formula  space group  method  result
Sc2Ru5B4  Pbam  r²SCAN  mean Sc Bader volume 9.3 Å³; mean Ru Bader volume 15.3 Å³; mean B Bader volume 8.0 Å³
titanium selenide Ti$_2$Se$_3$  R-3c  r²SCAN  mean Ti Bader volume 10.4 Å³; mean Se Bader volume 28.0 Å³
VCo$_5$Ir$_6$ intermetallic  Immm  r²SCAN  mean V Bader volume 8.3 Å³; mean Co Bader volume 9.7 Å³; mean Ir Bader volume 16.1 Å³
ScPS  Pnma  r²SCAN  mean Sc Bader volume 10.1 Å³; mean P Bader volume 18.5 Å³; mean S Bader volume 22.5 Å³
cerium plutonium oxide CePu$_2$O$_6$  P-3m1  r²SCAN+U  mean Ce Bader volume 14.9 Å³; mean Pu Bader volume 15.2 Å³; mean O Bader volume 12.3 Å³
barium yttrium silver telluride BaYAgTe$_3$  C2/m  r²SCAN+rVV10  mean Ag Bader volume 24.6 Å³; mean Ba Bader volume 28.0 Å³; mean Y Bader volume 16.6 Å³; mean Te Bader volume 43.1 Å³
barium palladium arsenide BaPd$_3$As$_2$  C2/m  r²SCAN  mean Ba Bader volume 25.9 Å³; mean Pd Bader volume 18.2 Å³; mean As Bader volume 20.6 Å³
SrIr$_2$Al$_9$ intermetallic  P6/mmm  r²SCAN  mean Sr Bader volume 21.6 Å³; mean Ir Bader volume 43.0 Å³; mean Al Bader volume 13.5 Å³
Sr3Si5  Fdd2  r²SCAN  mean Sr Bader volume 20.0 Å³; mean Si Bader volume 29.0 Å³
Ta$_3$VW intermetallic  C2/m  r²SCAN  mean Ta Bader volume 17.2 Å³; mean V Bader volume 12.5 Å³; mean W Bader volume 20.2 Å³
Sc3Ag2Zn3  P-62m  r²SCAN  mean Sc Bader volume 12.2 Å³; mean Ag Bader volume 25.0 Å³; mean Zn Bader volume 21.7 Å³
ScRuCuGa intermetallic  F-43m  r²SCAN  mean Sc Bader volume 9.8 Å³; mean Ru Bader volume 20.3 Å³; mean Cu Bader volume 14.3 Å³; mean Ga Bader volume 14.3 Å³